DFT results

3C-SiC (F-43m), Pd on C's site by r2SCAN with HSE06 band edges (remark: such peaks were too low in GaN) → free-to-bound emission peak (radiative hole capture, initial q = +1) 1.16 eV